DFT results

the Mo(NH₂)₃ + NH₂ dissociation channel of the isolated Mo(NH₂)₄ molecule was studied in ωB97M-V//ωB97X-D3(BJ) (remark: not checked against measurements), where its bond dissociation energy at 0 K equals 3.01 eV.
the gas-phase dissociation WCl5(NHMe2) → WCl4(NHMe2) + Cl was studied in B2GP-PLYP-D3(BJ)//ωB97X-D3(BJ) (remark: not checked against measurements), where its bond dissociation energy at 0 K equals 2.84 eV.
the gas-phase dissociation HfCl3(dmp) → HfCl2(dmp) + Cl (dmp: 3-dimethylaminopropyl) was studied in r2SCAN-D4//ωB97X-D3(BJ) (remark: not checked against measurements), where its bond dissociation energy at 0 K equals 5.33 eV.
the gas-phase dissociation SbMe2(NCO) → SbMe2 + NCO was studied in PBE0-D3(BJ)//ωB97X-D3(BJ) (remark: not checked against measurements), where its bond dissociation energy at 0 K equals 3.49 eV.